Simulation summary

delafossite CuNbN2
functional: SCAN
magnetic moment: 0.00 μB/atom

ScIn3S6 (space group P21/m)
functional: r²SCAN+rVV10
magnetic moment: 0.00 μB/atom

Mo3N (space group P6322)
functional: DFT-r2SCAN
magnetic moment: 0.00 μB/atom

LaTi4Pd2 (space group Pmmn)
functional: DFT-r2SCAN
remark: the magnetic order is undecided
magnetic moment: 0.04 μB/atom

vaterite-type YBO3 (space group C2/c)
functional: DFT-r2SCAN
magnetic moment: 0.00 μB/atom

YSi2N3 (space group Cmcm)
functional: DFT-r2SCAN
magnetic moment: 0.00 μB/atom

V3Mn2Fe (space group P-3m1)
functional: DFT-PBEsol
magnetic moment: 0.00 μB/atom

CaAl2HfO6 (space group I41/a)
functional: DFT-r2SCAN
magnetic moment: 0.00 μB/atom

HgReO3 (space group Pmmm)
functional: r²SCAN+rVV10
magnetic moment: 0.00 μB/atom

In4B (space group R-3)
functional: DFT-r2SCAN
magnetic moment: 0.00 μB/atom

CaTcO3 (space group Pnma)
functional: DFT-HSE06
magnetic moment: 0.00 μB/atom

GeTaO4 (space group Cmcm)
functional: DFT-r2SCAN
magnetic moment: 0.00 μB/atom

Bi2AlO5 (space group P21)
functional: r²SCAN+rVV10
magnetic moment: 0.00 μB/atom

MnFeSc2O6 (space group Cm)
functional: r²SCAN+U
remark: the magnetic order is undecided
magnetic moment: 0.23 μB/atom

MgHfZn2 (space group Pmmn)
functional: DFT-PBEsol
magnetic moment: 0.00 μB/atom

CaY2Fe3C6 (space group Amm2)
functional: DFT-r2SCAN
magnetic moment: 0.00 μB/atom

ScIrSbTe5 (space group C2/m)
functional: r²SCAN+rVV10
magnetic moment: 0.00 μB/atom

Ca3Ge3V2O12 (space group Ia-3d)
functional: DFT-r2SCAN
remark: the magnetic order is undecided
magnetic moment: 0.05 μB/atom

Be2AlO2N (space group P3m1)
functional: DFT-r2SCAN
magnetic moment: 0.00 μB/atom

Sc4Ir2Zn3Sn4 (space group P-43m)
functional: r²SCAN+rVV10
magnetic moment: 0.00 μB/atom

CsSrFe3O6 (space group P21)
functional: r²SCAN+U
magnetic moment: 0.00 μB/atom

YCuS2 (space group P3m1)
functional: DFT-r2SCAN
magnetic moment: 0.00 μB/atom

CuMn2O3 (space group C2/m)
functional: r²SCAN+U
magnetic moment: 0.00 μB/atom

Nb6Mn6BeSi4B (space group P-62m)
functional: DFT-r2SCAN
magnetic moment: 0.00 μB/atom